Boron on the phosphorus site in zinc-blende InP (F-43m, no. 216) (neutral defect with 2 unpaired electrons) was studied in r2SCAN + T-matrix and Boltzmann transport (remark: this method missed its lab check; leaves out scattering by the defect's spin or reorientation; rough, as its electronic state depends on the k-points; sensitive to a small gap between the defect's levels), where its defect density required to reduce the lattice thermal conductivity by 10% at 300 K equals 1.5e+18 cm⁻³ and its defect density required to reduce the lattice thermal conductivity by 50% at 300 K equals 2.3e+19 cm⁻³.
Tantalum on the gallium site in zinc-blende GaAs (F-43m, no. 216) (q = +2, no scattering by free electrons or holes) was studied in PBEsol (partly with r2SCAN force constants) + T-matrix and Boltzmann transport (remark: the same calculation in r2SCAN missed its lab check on dopants that give free carriers; the defect's scattering is probably a little low; from a small supercell, whose images affect the defect strongly), where its defect density required to reduce the lattice thermal conductivity by 10% at 300 K equals 5e+18 cm⁻³ and its defect density required to reduce the lattice thermal conductivity by 50% at 300 K equals 8.7e+19 cm⁻³.
Within HSE06 (partly with r2SCAN force constants) + T-matrix and Boltzmann transport, nickel on the hafnium site in m-HfO2 (q = -2, S = 2/2, without phonon–carrier scattering, orientational average) (remark: the same calculation in r2SCAN missed its lab check on dopants that give free carriers; the defect's scattering is probably a little low; leaves out scattering by the defect's spin or reorientation; the host's anharmonic force constants fit less well than usual) is found to have a defect density required to reduce the lattice thermal conductivity by 10% at 300 K of 6.3e+19 cm⁻³ and a defect density required to reduce the lattice thermal conductivity by 50% at 300 K of 9.6e+20 cm⁻³.
Within HSE06 (partly with r2SCAN force constants) + T-matrix and Boltzmann transport, As on Se's site in zinc-blende ZnSe (F-43m) (charge -1, no free-carrier scattering) (remark: the same calculation in r2SCAN missed its lab check on dopants that give free carriers; the defect's scattering is probably a little low; the change in the bonds probably reaches beyond the atoms calculated) is found to have a defect density required to reduce the lattice thermal conductivity by 10% at 300 K of 1.9e+20 cm⁻³.
Within HSE06 (partly with r2SCAN force constants) + T-matrix and Boltzmann transport, a vacancy on O's site in monoclinic ZrO2 (P21/c) (fourfold O site, neutral, averaged over directions) (remark: the same calculation in r2SCAN missed its lab check; the host's anharmonic force constants fit less well than usual; a lower structure may have been missed; this charge state may not be the stable one) is found to have a defect density required to reduce the lattice thermal conductivity by 10% at 300 K of 2.7e+20 cm⁻³.